orthorhombic Li2CdSiO4 [Pnma] by r²SCAN shifted to the HSE06 gap => long-wavelength index of refraction 1.70, optical dielectric constant 2.90, real refractive index (589 nm) 1.72, long-wavelength birefringence 0.024, 589 nm birefringence 0.026, Abbe value 47
monoclinic Sr12As5N2 [C2/m] by r²SCAN+rVV10 => d ln M/d ln V -0.38, inverse volume compressibility 36.6 GPa